Task: estimate the DFT-HSE06 result for Ca on Hf's site next to W on Hf's site in monoclinic HfO2 (P21/c) (charge +1, spin 1/2, about C1 symmetry, nucleus: O with 3 Hf at 2.04 to 2.19 Å, 2.8 Å from the atom with the most spin) (remark: this charge is never the stable one; the sign means little, as η is near 1).
Answer: electric quadrupole interaction constant eQV_zz/h of O-17 -1.38 MHz and asymmetry of the EFG tensor 1